When Fd-3m MgCu2(111) on P-3m1 Ba5Ta4O15(0001) is calculated with r2SCAN+rVV10, the minimum distance across the interface d_min is 2.01 Å and the interface dipole potential is 1.77 eV. We ran r2SCAN+rVV10 on P6/mmm TiB2(0001) on top of P42/mnm MoO2(100) and found that its ideal work of separation is 4.65 J m⁻², its minimum distance across the interface d_min is 1.94 Å and its contact potential Vc is -1.41 eV. We ran r2SCAN+rVV10 on Os(0001) on a TaN-ended TaN(10−11) (tungsten carbide type) substrate and found that its ideal work of separation is 3.98 J m⁻², its adhesion energy Wad (capped at twice the metal's surface energy) is 3.98 J m⁻², its Young contact angle θY is 85 degrees and its film–substrate separation is 2.13 Å. When R-3m PdCoO2(01-12) on top of Pnnm PtGe2(110) is calculated with r2SCAN+rVV10, the ideal work of separation is 1.41 J m⁻², the minimum distance across the interface d_min is 1.94 Å and the contact potential Vc is 0.73 eV. When iodine in palladium at 600 K is calculated with DFT-r2SCAN, the Gibbs energy of GB segregation is -0.722 eV, the strongest segregation energy is -1.029 eV and the volume increase per atom of solute in solid solution is 7.982 Å3. We ran r2SCAN+rVV10 with HSE06 band edges on P-6m2 NbN(10-10) on top of P63/mmc Na3Sb(0001) (remark: this method failed a lab check: a barrier's change between two metals on one substrate) and found that its Schottky barrier to the conduction band is 0.89 eV and its Schottky barrier to the valence band is 0.00 eV. We ran DFT-r2SCAN on a Ni3Si contact to Si(001), with segregated La and found that its γ_int is 0.22 J m⁻². When I-42d CuInS2(110) on I-42d ZnSiAs2(110) is calculated with r2SCAN+rVV10 with HSE06 band edges (remark: not checked against measurements), the barrier height for holes going from CuInS2 to ZnSiAs2 is -0.51 eV and the barrier height for electrons going from ZnSiAs2 to CuInS2 is -1.02 eV. We ran DFT-HSE06 on I-42d CuGaTe2(110) with an I-42d CuInSe2(110) overlayer and found that its barrier height for holes going from CuInSe2 to CuGaTe2 is -0.48 eV. When Cd(0001) on an In2O3(0001) (corundum type) substrate is calculated with r2SCAN+rVV10 (remark: this method failed a lab check: a work of adhesion's change between two substrates), the ideal work of separation is 1.11 J m⁻², the adhesion energy Wad (capped at twice the metal's surface energy) is 0.92 J m⁻² and the Young contact angle θY is 0 degrees. When Pm-3m BaZrO3(100) on top of Fm-3m VN(100) is calculated with r2SCAN+rVV10 (remark: this method missed its lab check), the film material's bulk k-value (static, out-of-plane) is 50.1 and the electronic contribution to the film material's bulk dielectric constant along the normal is 4.51. When Fm-3m TaC(100) on top of Fm-3m Cs2TeBr6(100) is calculated with r2SCAN+rVV10, the minimum distance across the interface d_min is 2.63 Å and the interface dipole potential is -0.19 eV. We ran r2SCAN+rVV10 with HSE06 band edges on R-3c Ga2O3(0001) on P4mm PbTiO3(100) and found that its barrier height for holes going from Ga2O3 to PbTiO3 is -1.19 eV and its barrier height for electrons going from PbTiO3 to Ga2O3 is 0.59 eV. We ran DFT-HSE06 on F-43m ZnTe(110) with a F-43m InP(110) overlayer and found that its barrier height for holes going from InP to ZnTe is -0.41 eV. We ran r2SCAN with HSE06 band edges on a Pb contact to AlGaSb2(001) (remark: this method failed a lab check: a barrier's change between two contacts on one III–V crystal; this method failed a lab check: a barrier's change between two nitrides or other such compounds on Si or Ge) and found that its Schottky barrier to the conduction band is 0.65 eV and its Schottky barrier to the valence band is 0.19 eV. We ran r2SCAN with HSE06 band edges on a TaB contact to diamond(001) (remark: this method failed its lab check) and found that its Schottky barrier to the conduction band is 4.51 eV and its Schottky barrier to the valence band is 0.79 eV.